Calculated properties

| formula | symmetry | system | expt. | functional | remark | result |
|---|---|---|---|---|---|---|
| rock-salt YSb | Fm-3m | (001) surface, 12.2 Å film | - | GGA-PBEsol | - | density of states within about 0.2 eV of the Fermi level 0.133 states/eV per atom |
| (10-10)-oriented alpha-Y surface | - | d_slab = 9.3 Å | - | MEAM (force field) | - | surface energy 1.59 J/m² |
| (101)-oriented KAlTe2 surface | I4/mcm | d_slab = 10.7 Å | - | PET-MAD-S 1.6 (machine-learned potential) | - | surface energy 0.35 J/m² |
| Nb4CN2 | I4/mmm | (100) surface, 4.4 Å film | - | PET-OMAD-S (machine-learned potential) | - | surface energy 1.71 J/m² |
| Zn3In2S6 | P3m1 | aluminum replacing zinc (site 3 of 3), on 1 of 9 sublattice sites | - | rev-vdW-DF2 | - | substitution energy 0.36 eV |
| Ti4Mo2AlSn | R-3m | neutral Al-on-Sn antisite, 32-atom cell | - | GGA-PBE | - | mean outward shift of the defect site's first shell of neighbours -0.055 Å; largest shift of a host atom 0.057 Å |
| K2AgSbCl6 | Fm-3m | - | - | r²SCAN | - | mean electronic relative permittivity 3.993; long-wavelength refractive index (mean over directions) 1.998; birefringence (extraordinary less ordinary index) 0.000 |
| NbMnB2 | Amm2 | (010) surface, 9.6 Å film | - | GGA-PBE | - | calculated band gap 0.00 eV |
| ZrTiO4 | P2/c | vanadium replacing zirconium, on 1 of 6 sublattice sites | - | HSE | - | calculated gap between filled and empty levels 3.160 eV; net spin moment of the cell 1 μB; largest spin moment on one atom 0.731 μB |
| HgSn3 | P63/mmc | (0001) surface, 11.0 Å film | - | GGA-PBE | - | work function 4.18 eV |
| Mg7CdZn2S6Se4 | P1 | - | - | GGA-PBE | - | calculated band gap 2.12 eV |
| Ni2HgPb | P-6m2 | - | - | GGA-PBE | - | density 11.81 g/cm³; mean distance to the nearest neighbour 2.677 Å; lattice constant a 5.326 Å; lattice constant c 9.015 Å; mean distance from Hg to its 9 nearest neighbours 2.843 Å |
| Hg2SSe | P3m1 | (11-20) surface, 8.5 Å film | - | GGA-PBEsol | - | surface energy 0.16 J/m² |
| Y4Sc2In2SN7 | Cm | near configuration | - | r2SCAN+rVV10 | doubtful | interaction energy of the pair (negative for attraction) -0.604 eV |
| rocksalt ZrN | Fm-3m | neutral zirconium vacancy, in the zirconium-rich limit, using a cell of 32 atoms | - | PET-OMAD-S (machine-learned potential) | - | formation energy 3.65 eV |
| Al6SbP2As3 | P31m | - | - | GGA-PBEsol | - | hole mass (harmonic mean over directions) 0.321 m_e; shear modulus (Hill average) 37.75 GPa; Young's modulus (Hill average) 96.64 GPa; highest zone-centre vibration of the computed cell 425.4 cm⁻¹; energy of mixing from Al2PAs and Al2SbAs in the P3m1 structure -6.071 meV/atom; Poisson's ratio (Hill average) 0.280 |
| ReNCl4 | I4 | O substituting for N, 1 in 4 | - | HSE | doubtful | calculated widest gap near the Fermi level 1.036 eV |
| SrF2 | - | (111) film, about 10 Å thick | - | GGA-PBEsol | - | electron affinity 1.29 eV |
| NbMoSe4 | Pmmn | - | - | DFT-LDA | doubtful: it includes the strain energy of another functional's geometry | formation energy -0.78 eV per atom |
| WSeTe | - | neutral selenium vacancy in a sheet, supercell size: 36 atoms | - | GGA-PBEsol | doubtful | electron affinity 4.18 eV |
| ZnSn2O5 | Cmcm | - | - | GGA-PBE | - | lattice constant a 3.990 Å; lattice constant b 10.49 Å; lattice constant c 10.42 Å; density 5.832 g/cm³; mean distance to the nearest neighbour 2.034 Å; shortest distance between two atoms 1.977 Å |
| L10 PdPt | - | - | - | r2SCAN+rVV10 | - | density of states within about 0.2 eV of the Fermi level 1.779 states/eV per atom; mean Fermi velocity 3.372 10⁵ m/s |
| SnGeBi4S8 | C2/m | two-dimensional structure, 2L | - | rVV10 | - | mean distance to the nearest neighbour 2.772 Å; height between the outermost atoms 22.59 Å; mean spacing of the layers 12.58 Å |
| MgCdZn2O4 | Pm | - | - | PBEsol+U | doubtful: it includes the strain energy of another functional's geometry | energy of mixing from CdZnO2 and MgZnO2 in the Pmc21 structure 15.99 meV/atom |
| Zn2SiO4 | I-42d | Sb substituting for Si, 1 in 4 | - | GGA-PBEsol | - | substitution energy 6.21 eV |
| SiGeN2O | Cc | - | - | r²SCAN | - | density 3.751 g/cm³; mean distance to the nearest neighbour 1.692 Å; lattice constant a 9.127 Å; lattice constant b 5.634 Å; lattice constant c 4.984 Å; β of the conventional cell 90.74 ° |
| ScIn4AlN6 | Pm | - | - | GGA-PBEsol | - | electron effective mass 0.13 electron masses |
| sinoite (Si2N2O) | - | neutral nitrogen vacancy, supercell size: 30 atoms | - | mBJ | doubtful | calculated widest gap near the Fermi level 2.416 eV |
| TaMo2SnSe3S5 | P3m1 | - | - | PBE+D3(BJ) | - | density of states within about 0.4 eV of the Fermi level 0.330 states/eV per atom; energy of mixing from TaMo2SnS8 and TaMo2SnSe8 in the P-6m2 structure 12.77 meV/atom |
| body-centered cubic Nb | - | - | bulk modulus 171 GPa (bcc) | GGA-PBE | - | bulk modulus 171 GPa |
| (110)-oriented SrH2 surface | Fm-3m | d_slab = 10.4 Å | - | HSE06@PBE | - | ionization energy 3.89 eV |
| (100)-oriented Ga2AlAs2Sb surface | I-4m2 | d_slab = 6.3 Å | - | MS2 | - | ionization energy 4.95 eV |